HfZnNiAl in F-43m; SevenNet-l3i5 (machine-learned potential); aggregate compressional wave velocity VP: 3.957 km/s; transverse acoustic velocity vT in polycrystalline form: 1.282 km/s; Debye temperature ΘD from the average sound velocity: 176.0 K
HfIn3N4 in Pm-3m; r2SCAN; aggregate compressional wave velocity VP: 5.477 km/s; transverse acoustic velocity vT in polycrystalline form: 2.747 km/s; Debye temperature ΘD from the average sound velocity: 392.6 K
NaMgIrH6 in F-43m; MACE-MPA-0 (machine-learned potential); aggregate compressional wave velocity VP: 4.679 km/s; transverse acoustic velocity vT in polycrystalline form: 2.667 km/s; Debye temperature ΘD from the average sound velocity: 423.4 K
Rb4K2OTe2 in I4/mmm; PBEsol; aggregate compressional wave velocity VP: 2.632 km/s; transverse acoustic velocity vT in polycrystalline form: 1.560 km/s; Debye temperature ΘD from the average sound velocity: 156.8 K
RbBaHgSb in F-43m; PET-MAD-S 1.6+D3(BJ) (machine-learned potential); aggregate compressional wave velocity VP: 2.710 km/s; transverse acoustic velocity vT in polycrystalline form: 1.554 km/s; Debye temperature ΘD from the average sound velocity: 154.1 K
TiAu3 in Pm-3m; EAM (force field); aggregate compressional wave velocity VP: 3.402 km/s; transverse acoustic velocity vT in polycrystalline form: 1.277 km/s; Debye temperature ΘD from the average sound velocity: 166.2 K
TiNiCuIn in F-43m; PET-OMat-S (machine-learned potential); aggregate compressional wave velocity VP: 4.849 km/s; transverse acoustic velocity vT in polycrystalline form: 2.317 km/s; Debye temperature ΘD from the average sound velocity: 316.7 K
Ba2Sb in Fm-3m; PET-OMAD-S (machine-learned potential); aggregate compressional wave velocity VP: 2.875 km/s; transverse acoustic velocity vT in polycrystalline form: 1.445 km/s; Debye temperature ΘD from the average sound velocity: 135.7 K